Q: What does vdW-DF-cx give for indium sulfide (In3S4) (space group C2/m) (at the lattice parameters of Bi3S4)?
A: The D(E) averaged from about 0.2 eV below to about 0.2 eV above E_F is 0.195 states/eV per atom.

Task: estimate the MS-B86bl result for cobalt palladium nickel silicide (CoPdNi2Si4) (space group Pm) ((001)-plane biaxial strain: +1.5%).
Answer: D(E) averaged from about 0.2 eV below to about 0.2 eV above E_F 0.258 states/eV per atom, strain energy per atom 5.246 meV/atom and average of the two in-plane principal stresses (tension taken as positive) 4.447 GPa

Q: What does TASK give for intermetallic MoCo2Pt (space group I4/mmm) (remark: doubtful)?
A: The D(E) averaged from about 0.2 eV below to about 0.2 eV above E_F is 0.907 states/eV per atom, the ⟨v_F⟩ is 3.576 10⁵ m/s, the spin polarisation of the electronic states near the Fermi level is -24.64 % and the largest atomic spin magnetic moment is 1.329 μ_B.

Q: What does PBEsol+SOC give for VC (space group P-6m2)?
A: The D(E) averaged from about 0.2 eV below to about 0.2 eV above E_F is 0.790 states/eV per atom, the largest atomic spin magnetic moment is 0.560 μ_B and the maximum absolute local orbital moment is 0.014 μ_B.

Task: estimate the WC result for Ru3Ni2Cu (space group P4mm) (-2.25% biaxial strain in the (001) plane).
Answer: D(E) averaged from about 0.2 eV below to about 0.2 eV above E_F 1.221 states/eV per atom

Task: estimate the MS0 result for intermetallic CaPd5AlGa (space group I4mm).
Answer: D(E) averaged from about 0.2 eV below to about 0.2 eV above E_F 0.352 states/eV per atom

Task: estimate the DFT (PBEsol) result for intermetallic Nb2NiPt (space group Pmm2) (at 2 GPa).
Answer: D(E) averaged from about 0.2 eV below to about 0.2 eV above E_F 0.972 states/eV per atom and ⟨v_F⟩ 3.333 10⁵ m/s

Task: estimate the DFT (PBEsol) result for CsCl-type RuGa.
Answer: D(E) averaged from about 0.2 eV below to about 0.2 eV above E_F 0.873 states/eV per atom and ⟨v_F⟩ 4.928 10⁵ m/s

Task: estimate the DFT-LDA result for Cd2OSe (space group P4/nmm).
Answer: D(E) averaged from about 0.2 eV below to about 0.2 eV above E_F 0.204 states/eV per atom

Task: estimate the r²SCAN+D3(BJ) result for calcium gold arsenide (CaAuAs) (space group P-62m) (remark: doubtful).
Answer: D(E) averaged from about 0.2 eV below to about 0.2 eV above E_F 0.090 states/eV per atom

Task: estimate the DFT (PBEsol) result for intermetallic Hf2Fe7 (space group C2/m) (shear strain of +3.38% between the [100] and [010] directions).
Answer: D(E) averaged from about 0.2 eV below to about 0.2 eV above E_F 0.983 states/eV per atom, spin polarisation of the electronic states near the Fermi level -20.44 %, largest atomic spin magnetic moment 2.110 μ_B, strain energy per atom 2.658 meV/atom and shear stress τ 1.972 GPa

Task: estimate the r2SCAN meta-GGA result for intermetallic V5Ru4Pt (space group P4/mmm) (at the lattice parameters of V5Ru4Co).
Answer: D(E) averaged from about 0.2 eV below to about 0.2 eV above E_F 0.999 states/eV per atom, spin polarisation of the electronic states near the Fermi level 59.40 % and largest atomic spin magnetic moment 1.468 μ_B

Q: What does r2SCAN meta-GGA give for intermetallic Ta3PdIr2 (space group P4/mmm)?
A: The D(E) averaged from about 0.2 eV below to about 0.2 eV above E_F is 0.707 states/eV per atom.

Q: What does SCAN give for Pt2B (space group Pnnm) (at 16 GPa)?
A: The D(E) averaged from about 0.2 eV below to about 0.2 eV above E_F is 0.242 states/eV per atom.

Q: What does mBEEF give for MoPtSe2Te2 (space group Cm)?
A: The D(E) averaged from about 0.2 eV below to about 0.2 eV above E_F is 0.554 states/eV per atom.

Q: What does r2SCAN meta-GGA give for cobalt germanide (Co3Ge) (space group Fm-3m)?
A: The D(E) averaged from about 0.2 eV below to about 0.2 eV above E_F is 0.723 states/eV per atom, the ⟨v_F⟩ is 3.590 10⁵ m/s, the spin polarisation of the electronic states near the Fermi level is -52.42 % and the largest atomic spin magnetic moment is 1.822 μ_B.

Q: What does OFR2 give for intermetallic ScCo2 (space group Fd-3m)?
A: The D(E) averaged from about 0.2 eV below to about 0.2 eV above E_F is 0.906 states/eV per atom, the spin polarisation of the electronic states near the Fermi level is -33.27 % and the largest atomic spin magnetic moment is 1.092 μ_B.

Q: What does r2SCAN meta-GGA give for intermetallic Mg4PdAu2 (space group R-3m)?
A: The D(E) averaged from about 0.2 eV below to about 0.2 eV above E_F is 0.304 states/eV per atom.

Task: estimate the LAK result for intermetallic Na6CdSn2 (space group C2/m) ((100)-plane biaxial strain: -1%).
Answer: D(E) averaged from about 0.2 eV below to about 0.2 eV above E_F 0.086 states/eV per atom

Task: estimate the DFT-LDA result for TiNi4Al5 (space group P4/mmm).
Answer: D(E) averaged from about 0.2 eV below to about 0.2 eV above E_F 0.504 states/eV per atom

Task: estimate the mBEEF result for BiInAs2 (space group R3m).
Answer: D(E) averaged from about 0.2 eV below to about 0.2 eV above E_F 0.496 states/eV per atom and ⟨v_F⟩ 6.184 10⁵ m/s

Task: estimate the r²SCAN+rVV10 result for ordered CuS0.25Te0.75 (space group P4mm) (at the lattice parameters of Fe4STe3).
Answer: D(E) averaged from about 0.2 eV below to about 0.2 eV above E_F 0.529 states/eV per atom

Q: What does HISS+SOC give for Ta4IrCu3 (space group Pmmm) (+2.25% uniaxial strain along [010])?
A: The D(E) averaged from about 0.2 eV below to about 0.2 eV above E_F is 0.602 states/eV per atom, the strain energy per atom is 2.050 meV/atom and the tension-positive uniaxial stress is 1.783 GPa.

Q: What does r2SCAN meta-GGA give for intermetallic Hf2Pt3Mn3 (space group Pmmm)?
A: The D(E) averaged from about 0.2 eV below to about 0.2 eV above E_F is 0.366 states/eV per atom, the spin polarisation of the electronic states near the Fermi level is -73.07 % and the largest atomic spin magnetic moment is 3.452 μ_B.

Task: estimate the r2SCAN meta-GGA result for half-Heusler MgCuSb (space group F-43m).
Answer: D(E) averaged from about 0.2 eV below to about 0.2 eV above E_F 0.105 states/eV per atom

Q: What does v2-sregTM give for intermetallic Pt8Al (space group I4/mmm)?
A: The D(E) averaged from about 0.2 eV below to about 0.2 eV above E_F is 0.895 states/eV per atom.

Q: What does DFT (PBEsol) give for Cd5S3Se2 (space group Immm) (+2.25% shear strain between [001] and [100])?
A: The D(E) averaged from about 0.2 eV below to about 0.2 eV above E_F is 0.201 states/eV per atom, the strain energy per atom is 1.437 meV/atom and the shear stress τ is 0.994 GPa.

Q: What does OFR2 give for Hf5C4Se (space group R-3m)?
A: The D(E) averaged from about 0.2 eV below to about 0.2 eV above E_F is 0.410 states/eV per atom.

Q: What does DFT (PBEsol) give for ordered Hf0.25Zr0.75N (space group C2/m) (uniaxially strained by -0.75% along [100])?
A: The D(E) averaged from about 0.2 eV below to about 0.2 eV above E_F is 0.311 states/eV per atom, the strain energy per atom is 0.756 meV/atom and the tension-positive uniaxial stress is -2.549 GPa.

Q: What does DFT (PBEsol) give for chromium platinum rhodium phosphide (CrPt4RhP) (space group P4/mmm)?
A: The D(E) averaged from about 0.2 eV below to about 0.2 eV above E_F is 1.073 states/eV per atom, the spin polarisation of the electronic states near the Fermi level is 71.02 %, the G_VRH is 89.93 GPa, the Hill-averaged Young's modulus is 240.8 GPa, the C11 is 347.4 GPa and the C12 is 227.0 GPa.

Task: estimate the DFT (PBEsol) result for intermetallic Co2PtPd (space group P4/mmm) (uniaxially strained by +1% along [001], zero transverse strain).
Answer: D(E) averaged from about 0.2 eV below to about 0.2 eV above E_F 1.164 states/eV per atom, spin polarisation of the electronic states near the Fermi level -70.08 %, largest atomic spin magnetic moment 1.896 μ_B, atomic orbital magnetic moment (most magnetic element) 0.102 μ_B and tension-positive uniaxial stress 3.110 GPa

Q: What does DFT (PBEsol) give for intermetallic Ta4Ni (space group I4/m) (at the lattice parameters of Ta4Rh)?
A: The D(E) averaged from about 0.2 eV below to about 0.2 eV above E_F is 1.080 states/eV per atom.